Compound  Space group  System  Method  Remark  Result
amorphous In-Ga-Zn-O (In:Ga:Zn = 1:2:1)  -  O atom (neighbours Ga at 1.80 Å (which has 4 O), Ga at 1.97 Å (5 O), Zn at 2.03 Å (4 O), Zn at 2.49 Å (5 O); 2.17 Å from the defect) at an O vacancy (charge +2; the missing O was bonded to 2 Ga and 2 Zn; nearest metals Ga at 2.1 Å, Zn at 2.2 Å, Zn at 2.5 Å, Ga at 2.6 Å and Ga at 3.4 Å), 1 eV broadening applied, energy calibrant: measured ZnO peak  LAK with a full core hole on r2SCAN geometries  such values missed their lab check; a learned potential made the glass  onset of the O K-edge absorption (where the cross-section reaches 0.25 Mb) 531.88 eV; centroid of the O K-edge absorption (over 528 to 548 eV) 538.67 eV; peak energy of the O K-edge absorption (1st of 3 peaks) 534.8 eV; peak energy of the O K-edge absorption (2nd of 3 peaks) 539.1 eV; peak energy of the O K-edge absorption (3rd of 3 peaks) 544.1 eV
bare Ge(100), with buckled dimers (p(2×2))  -  Cl atom (bonded to Ta; Cl-Ta 2.26 Å) of intact adsorbed TaCl5, coverage 0.78 per nm²  HSE06 ΔSCF on r2SCAN+rVV10 geometries  its lab check passed, but had no case like this; less sure, as electrons probably drifted into a level that the hole pulls down  core-level Cl 2p3/2 binding energy (from the vacuum level of the adsorbate-free surface, calibrated to one measured line) 204.38 eV
amorphous Ga-Zn oxide (Ga:Zn = 1:5)  -  O atom (bonded to 3 Ga; 2.76 Å from the defect) at interstitial H (charge -1; as H on metal; nearest metals Zn at 1.6 Å, Zn at 1.7 Å, Ga at 3.3 Å, Zn at 3.4 Å and Zn at 3.5 Å)  LAK on r2SCAN geometries  such values missed their lab check; a learned potential made the glass; usually not the lowest form at this charge; includes a lasting rearrangement of the glass  quadrupole coupling C_Q of ¹⁷O 4.70 MHz
amorphous In-Zn oxide (In:Zn = 5:1)  -  O atom (bonded to 3 In at 2.02 to 2.12 Å), defect-free, quenched sample 7  r2SCAN with semicore states  such values missed their lab check; a learned potential made the glass  quadrupole coupling C_Q of ¹⁷O 4.63 MHz
free-standing 1T-ZrSe<sub>2</sub> monolayer with Sb at the Se site  -  -  HSE06 hybrid DFT  a lower bound, as the guest's own compounds aren't counted; not checked against measurements  formation energy when neutral (Zr-rich, with Sb from solid Sb) 0.61 eV; formation energy when neutral (Se-rich, with Sb from solid Sb) 2.96 eV
surface reaction SiH<sub>2</sub>Cl<sub>2</sub>* → SiH<sub>2</sub>Cl* + Cl* on the (110) face of CsCl-type RuSi with mixed Ru–Si termination and 16.5 preadsorbed Ru per nm²  -  supercell area of 0.97 nm²  harmonic transition-state theory on rev-vdW-DF2  this method missed its lab check on clean surfaces' barriers; the program warned about an electronic state; an adsorbed state may be short-lived; it may split as it lands; the surface itself rearranges; a lower path, on which other bonds change too, may exist; the path may rise further; only an estimate, as no saddle converged  log10 of the forward rate constant in s⁻¹ (200 °C) 7.4; log10 of the forward rate constant in s⁻¹ (300 °C) 8.4; log10 of the forward rate constant in s⁻¹ (400 °C) 9.1
non-crystalline In-Ga oxide of metal composition In:Ga = 1:1  -  O atom (bonded to 2 In and 1 Ga; 3.53 Å from the defect) at interstitial H (charge -1; as a hydroxyl; nearest metals Ga at 2.4 Å, In at 2.5 Å, In at 2.6 Å, Ga at 2.6 Å and Ga at 2.8 Å)  r2SCAN meta-GGA  not checked against measurements; a learned potential made the glass; it may ionize in a larger cell; metals trap two of the electrons, and in HSE06 such forms are almost never as stable as charge +1; includes a lasting rearrangement of the glass; without the cell's charged background, about 0.2 eV higher per unit of positive charge; with the core hole its sign may differ  initial-state O 1s binding-energy shift (relative to its element's mean in the defect-free film) -0.52 eV; initial-state O 1s binding-energy shift (relative to the same atom without the defect) 0.04 eV
the reaction Ni(CH2CHCH2)2* → Ni(CH2CHCH2)(CH2CHCH)* + H* on Ni/Si-terminated NiSi(111) precovered with 1.7 CH2CHCH2 per nm²  -  1.16 nm² cell  rev-vdW-DF2  the layer rearranges into a higher form than its reference, and a lower one may exist  C-H distance in the transition state (breaking bond) 1.88 Å; magnitude of the transition state's imaginary frequency (rigid slab) 613 cm-1; net Bader charge on the adsorbate in the transition state -2.14 e; zero-point correction to the forward barrier -0.14 eV
α-cristobalite SiO<sub>2</sub>(101) surface with 4.9 single silanol groups per nm²  -  band of the O-H stretch of weakly hydrogen-bonded OH bonded to Al and Si (one mode per cell) at the reacting site after the step O-SiMe3* + AlMe2(OiPr) → O-AlMe(OiPr)* + SiMe4 (earlier: SiMe3(NMe2) binds at O-H and loses NMe2 as HNMe2), 1.6 nm² surface cell  DFT (PBEsol)  the product may have lower forms  mean length of the stretching bonds 0.989 Å
HfZrO<sub>4</sub> (HZO)  Pc  N–Ga defect pair (N<sub>O</sub>–Ga<sub>Hf</sub>), polar orthorhombic phase, Hf and Zr in alternate (001) planes, charge -1, spin 1/2, on the O site with 2 Hf and 1 Zr at a mean 2.11 Å, about C1 symmetry, nucleus: N with 1 Ga at 1.95 Å, 1 Hf at 2.22 Å and 1 Zr at 2.25 Å, part of the defect and with the most spin  HSE06 hybrid DFT  this charge is never the stable one  principal ¹⁴N hyperfine value (smallest in size) -13.9 MHz; principal ¹⁴N hyperfine value (middle in size) -14.1 MHz; principal ¹⁴N hyperfine value (largest in size) 101 MHz; core-polarization part of the isotropic ¹⁴N hyperfine coupling -39.4 MHz
neutral aqueous hydrolysis of SiF<sub>3</sub>–N(CH<sub>3</sub>)<sub>2</sub> (a cluster mimicking SiCN) at the Si–N bond  -  extra explicit H2O: 3, medium: pure water, mechanism: associative  DLPNO-CCSD(T)/CBS//B3LYP-D4 plus ωB97M-V/SMD solvation  this method missed its lab check  Gibbs energy of the reactant complex relative to the separated reactants (25 °C) 24.0 kJ/mol; Gibbs energy of the first transition state relative to the separated reactants (Si-O forms, 25 °C) 43.8 kJ/mol; Gibbs energy of the first intermediate relative to the separated reactants (adduct, 25 °C) 32.0 kJ/mol; Gibbs energy of the second intermediate relative to the separated reactants (adduct, 25 °C) 40.4 kJ/mol; Gibbs energy of the third intermediate relative to the separated reactants (adduct, 25 °C) -56.2 kJ/mol; Gibbs energy of the fourth transition state relative to the separated reactants (Si-N breaks and 2 H transfers, 25 °C) -10.1 kJ/mol
the reactant complex of the gas-phase abstraction MoH2(EtCp)2 + CH3 → MoH2(cyclo[C(CHCH3)CHCHCHCH])(EtCp) + CH4  -  doublet  ωB97X-D3(BJ)  -  entropy at 298 K and 1 bar relative to the separated reactants -95.4 J/(mol K); total Hirshfeld charge on the first reactant's atoms 0.01 e; net spin population on the first reactant's atoms 0.02